Simulation summary

Within r2SCAN meta-GGA, NbGaSr2O6 (space group R-3) is found to have a formation energy per atom of -2.98 eV/atom.
Within r2SCAN+rVV10, from the Fermi surface, Au2Ca5 (space group C2/c) is found to have an average plasma frequency of 2.89 eV.
yttrium indate (space group R3c) was studied in r2SCAN meta-GGA, where its magnetic moment per atom equals 0.00 μB/atom.
Within r2SCAN meta-GGA, caesium cyanate (space group Ima2) is found to have a highest zone-centre vibrational wavenumber excluding the longitudinal-optical (LO) shift of 2199 cm⁻¹, a wavenumber of the most intense Raman band in the 120–400 cm⁻¹ region of 143 cm⁻¹, a Raman efficiency of the most intense line between 120 and 400 cm⁻¹ of 73.6 10⁻⁹ per cm and steradian, a total Raman scattering efficiency in the 120–400 cm⁻¹ range (excluding LO modes) of 78.4 10⁻⁹ per cm and steradian and an integrated intensity of the strongest Raman peak between 120 and 400 cm⁻¹ relative to the whole spectrum of 17 %.
CdBaLi4 (space group R-3m) was studied in r2SCAN+rVV10, where its D_calc equals 2.72 g cm⁻³ and its cohesive energy of the solid equals 1.75 eV/atom.
Within Boltzmann equation in r2SCAN, with Mg's mass set to 40.1, Rh2MgO4 (space group P2/m) (temperature: 300, grain: 20, mass of: Mg, mass: 40.1) is found to have a wave-like tunneling fraction of the lattice thermal conductivity at 300 K from the Boltzmann transport equation in r2SCAN with the mass of one element altered of 2 %, a r2SCAN BTE 4ph share of heat-carrying phonon scattering at T = 300 K with mass substitution on one element of 9 %, a mean free path Λ50 at which the normalized cumulative κ_lat reaches 0.5 (r²SCAN BTE, one element's mass modified, T = 300 K) of 26.4 nm and a direction-averaged κL (20 nm grains, 300 K, r²SCAN phonon BTE, one element's mass changed) of 6.80 W m⁻¹ K⁻¹.
Al2ScGe2 (space group P-3m1) was studied in r2SCAN meta-GGA, where its calculated Eg equals 0.00 eV.
Within r2SCAN+rVV10, ordered K0.5Na2.5H2F (space group C2/m) is found to have a formation energy per atom of -1.15 eV/atom.